r²SCAN+D3(BJ) predicts that a sheet of InGaSTe in R3m (2 layers) has an avg. NN distance rNN of 2.587 Å, a height difference Δz between the highest and lowest atoms of 13.29 Å and a mean interlayer distance of 8.296 Å.
r²SCAN gives the Cd_Zn defect in Sc₃ZnN₂ in P6₃/mmc, #194 (1 in 8) an a-axis length of 3.195 Å, a length of lattice vector c of 19.55 Å, a mean dopant-site bond length (CN = 12) of 3.119 Å and a ΔV_atom/V_atom of 0.723 %.
r²SCAN gives the (100) surface plane of Mn₄Co₃Ni in I4/mmm, #139 (10.0 Å film) an average DOS within approximately ±0.2 eV of the Fermi level of 0.596 states/eV per atom, a DOS spin polarization near EF of 38.84 % and a maximum spin magnetic moment on a single atom of 3.761 μ_B.
r²SCAN+rVV10 gives a neutral In interstitial in In3Se2S2 in R3m (28-atom cell) an average DOS within approximately ±0.4 eV of the Fermi level of 0.180 states/eV per atom.
BLYP predicts that the (101) surface plane of Ca₃La₄ in I4/mmm, #139 (7.4 Å film) has a surface energy per unit area of 0.61 J m-2.
DFT-LDA gives the In_Sn defect in Cu₂ZnSnSSe₃ in P1, #1 (1 in 4) (remark: doubtful: it includes the strain energy of another functional's geometry) a substitution energy E_sub of -0.42 eV.
HSE gives the (110) surface plane of Sr₂MgAg in P4/mmm, #123 (8.3 Å film) a work function Φ of 2.57 eV.
GGA-PBEsol predicts that the (101̄0) surface plane of Ti₃Ir₂NiGa₃ in P6̄2m, #189 (6.1 Å film) has an average DOS within approximately ±0.2 eV of the Fermi level of 1.113 states/eV per atom.
GGA-PBEsol predicts that Ti₂MoP₂ in P4/mbm, #127 has a second-order elastic constant C33 of 284.8 GPa, a second-order elastic constant C44 of 127.8 GPa, a maximum zone-centre phonon frequency ω_max of the modelled cell of 397.4 cm-1, a Poisson's ratio (Hill) of 0.257, a polycrystalline longitudinal elastic wave velocity vl of 7.468 km s⁻¹ and a polycrystalline transverse sound velocity of 4.270 km s⁻¹.
PET-OMAD-S (machine-learned potential) gives the Zn_Y× defect (next to 6 Ga and 1 Zn) in Y₄ZnGa₃ in Pmm2, #25 (32-atom cell, from the pure elements) a formation energy of 1.73 eV.
r²SCAN gives a (10-11) film of Cr8Ru5 (about 8 Å thick, with Ta for the outermost Cr) an average DOS within approximately ±0.2 eV of the Fermi level of 1.141 states/eV per atom.
r²SCAN gives the Zn_Ni defect (site 3 of 4) in CaY₃Ni₈ in Cm, #8 (1 in 24) an a-axis length of 8.703 Å, a unit-cell edge length b of 5.061 Å, a length of lattice vector c of 8.773 Å, a mean dopant-site bond length (CN = 6) of 2.530 Å and a ΔV_atom/V_atom of 0.879 %.
r²SCAN gives Sr2Zn3Al in P-6m2 a formation enthalpy of -0.25 eV per atom.
GGA-PBEsol predicts that TaNiSi in F4̄3m, #216 has an average DOS within approximately ±0.4 eV of the Fermi level of 0.751 states/eV per atom.
rVV10 gives ordered BiI₀.₅Br₂.₅ in P1, #1 a formation enthalpy of -0.99 eV per atom.
HSE gives the (010) surface plane of Ga₂Al₂NP₃ in Cm, #8 (7.3 Å film) a surface energy per unit area of 0.73 J m-2.
GGA-PBEsol predicts that VWFe2 in P4/mmm has a second-order elastic constant C13 of 191.8 GPa, a second-order elastic constant C33 of 473.2 GPa, a second-order elastic constant C44 of 123.3 GPa, a Poisson's ratio (Hill) of 0.311, a polycrystalline longitudinal elastic wave velocity vl of 6.205 km s⁻¹ and a polycrystalline transverse sound velocity of 3.252 km s⁻¹.
HSE predicts that BaCuP₂O₇ in P1̄, #2 has an a-axis length of 5.231 Å, a unit-cell edge length b of 7.560 Å and a length of lattice vector c of 7.610 Å.
SOGGA predicts that TiAl₂ in Cmmm, #65 has an average DOS within approximately ±0.4 eV of the Fermi level of 0.494 states/eV per atom.
r²SCAN+rVV10 gives the Hf_Sn defect in Ruddlesden–Popper Ba₃Sn₂O₇ (1 in 4) (remark: doubtful: it includes the strain energy of another functional's geometry) a substitution energy E_sub of -5.86 eV.
GGA-PBEsol gives the (110) surface plane of Ta₂Mo in I4/mmm, #139 (6.8 Å film) a surface energy per unit area of 2.89 J m-2.
r²SCAN-L predicts that the Vac_Fr× defect (12-fold site) in Fr₃IrF₆ in Fm3̄m, #225 (40-atom cell) has a calculated largest energy gap near the Fermi level of 2.801 eV and a calculated gap between the highest occupied and lowest unoccupied levels of 0.000 eV.
LAK gives the (101̄0) surface plane of β-germanium nitride in P6₃/m, #176 (13.9 Å film) (remark: doubtful: it includes the strain energy of another functional's geometry) a surface energy per unit area of 1.97 J m-2.
r²SCAN+SOC predicts that Pt4Cu3 in I4/mmm has an average DOS within approximately ±0.2 eV of the Fermi level of 0.762 states/eV per atom.
r²SCAN predicts that Li substituting for Pt in L12 TiPt3 in Pm-3m (1 in 24) has an average DOS within approximately ±0.4 eV of the Fermi level of 0.758 states/eV per atom.
GGA-PBEsol predicts that Pb substituting for Ag in Ti3Ag2 in I4/mmm (1 in 18) has an average DOS within approximately ±0.4 eV of the Fermi level of 1.102 states/eV per atom.
LAK gives ordered Al₁.₅Ga₂.₅C₃ in Pm, #6 (remark: doubtful: it includes the strain energy of another functional's geometry) a mixing enthalpy with respect to R3̄m Al₄C₃ and R3̄m Ga₄C₃ of 13.15 meV/atom.
GFN1-xTB (tight binding) gives the P_S defect (3-fold site) in MgTi₄S₈ in R3̄m, #166 (1 in 32) (remark: doubtful: it relaxed to a cell whose proportions differ from the given one's by over 8%) an average DOS within approximately ±0.4 eV of the Fermi level of 1.897 states/eV per atom.
r²SCAN predicts that a vanadium substitutional on Ta in sodium tetrathiotantalate in I4̄2m, #121 (1 in 5) has a substitution energy E_sub of 1.05 eV.
r²SCAN gives the Cl_O defect (site 2 of 8) in MgNb₃O₈ in Cm, #8 (6.25% Cl) an average DOS within approximately ±0.4 eV of the Fermi level of 0.404 states/eV per atom.
DFT-LDA predicts that the (101̄0) surface plane of Cd₃S₂Se in P6₃mc, #186 (10.9 Å film) (remark: doubtful: it includes the strain energy of another functional's geometry) has a surface energy per unit area of 0.42 J m-2.
r²SCAN+D3(BJ)-ATM predicts that B2 CaPd has an average DOS within approximately ±0.2 eV of the Fermi level of 0.352 states/eV per atom.